Simulation summary

Compound; Space group; Case; Functional; Remark; Result
CuFr₅O₂Te; #123; -; r²SCAN; -; average volume per atom 40.2 Å3/atom
Sn₃Ga₃Au₂CuZr₃; #2; -3% biaxial strain in the (010) plane, other dimensions held; HISS; -; "N(E) within ~0.4 eV of EF 0.281 states/eV per atom; energy difference ΔE with respect to the unstrained lattice 31.06 meV per atom; average in-plane stress (tensile positive) -9.626 GPa"
Rh₆AlHf₂Sc₃; #71; -1.2% biaxial strain in the (010) plane; HSE06; -; "N(E) within ~0.4 eV of EF 0.455 states/eV per atom; energy difference ΔE with respect to the unstrained lattice 1.595 meV per atom; average in-plane stress (tensile positive) 0.020 GPa"
ScCaGe₂; #38; on the lattice of YScGe2; PBEsol; -; "N(E) within ~0.2 eV of EF 0.608 states/eV per atom; mean magnitude of the group velocity on the Fermi surface 3.597 10⁵ m/s; orientationally averaged unscreened plasma frequency 3.437 eV; orientationally averaged ρλ figure of merit 16.89 10⁻¹⁶ Ω m²"
Ir₃CoSb₄TeSe₃; #146; -; MS2; doubtful: it includes the strain energy of another functional's geometry; ΔHf -0.43 eV/atom
ZnPd₂Ca₂; #71; -; PET-OMAD-S (machine-learned potential); -; "VRH shear modulus G 30.48 GPa; polycrystalline Young's modulus (Hill) 79.58 GPa; Poisson's ratio (Voigt–Reuss–Hill average) 0.305; longitudinal sound velocity vl (polycrystalline) 4.344 km s⁻¹; transverse wave speed cT in a polycrystalline solid 2.300 km s⁻¹; Debye temperature from elastic constants 278.9 K"
ordered CaSn₀.₅Ge₀.₅S₂; #10; on the lattice of Ca2SnGeSe4; B3LYP; -; calculated band gap 2.41 eV
ordered Al₀.₂₅Ga₀.₇₅Te₀.₂₅Se₀.₅S₀.₂₅; #6; -; r2SCAN+D3(BJ); -; "mh* (harmonic average over directions) 0.399 m_0; highest Γ-point phonon frequency of the simulation cell 430.3 cm-1; E_mix (ref. Ga₄TeSe₂S and Al₄TeSe₂S, both Pm) 2.809 meV per atom"
Mg₂SrSb₂; #139; -; HSE06+BSE; -; median photon energy hν for optical transitions 3.072 eV
InNi₃Al₂; #166; -; r2SCAN+rVV10; -; ΔHf -0.10 eV/atom
MgHg2Cl6; C2/m; -; r2SCAN+D3(BJ); -; me* 0.46 m_0
ordered Mg₀.₅Cd₀.₅SiP₂; #82; -; LDA; -; me* 0.41 m_0
ordered CsNa₁.₅Li₀.₅Sb₀.₅As₀.₅; #6; -; r2SCAN+D3(BJ); -; min. optical phonon freq. at Γ (imag. as negative) 30.53 cm-1
GaSnAgF₆; #149; -; HSE06; -; calculated band gap 4.18 eV
Cu₂MoZr₃; #123; -; mBEEF; -; N(E) within ~0.2 eV of EF 1.049 states/eV per atom
In2Ga2AsSb3; P-4m2; on the lattice of In2Al2AsSb3; PET-OMAD-S (machine-learned potential); without LO-TO splitting; highest optical phonon frequency at Γ 210 cm-1